MACE-MPA-0 (machine-learned potential) run on BeHg₃S₂Te₂ [R3m] finished: lowest ω_opt(Γ) (< 0 if imaginary) = 15.00 1/cm
DFT-PBEsol run on ScSeS [P1̄] finished: lowest ω_opt(Γ) (< 0 if imaginary) = 91.62 1/cm
PET-MAD-S 1.6 (machine-learned potential) run on Ba₂GaBi₂ [Cmc2₁] finished: lowest ω_opt(Γ) (< 0 if imaginary) = 22.62 1/cm
rVV10 run on TiReS₃Se [R3m] finished: lowest ω_opt(Γ) (< 0 if imaginary) = 37.82 1/cm